{"formula": "monoclinic HfO2", "sg": "P21/c", "case": "F on O's site next to Sn on Hf's site, charge 0, spin 1/2, on the O site with 3 Hf at a mean 2.08 Å, about C1 symmetry, nucleus: F with 2 Hf at 2.08 to 2.21 Å and 1 Sn at 2.34 Å, part of the defect, 2.34 Å from the atom with the most spin", "xc": "DD-PBE0 on HSE06 geometries", "remark": "this charge is never the stable one", "Fermi contact hyperfine constant for ¹⁹F [MHz]": 517, "¹⁹F dipolar hyperfine coupling T (A∥ = A_iso + 2T) [MHz]": 57.0, "net spin within the atom's Voronoi cell [electrons]": 0.056}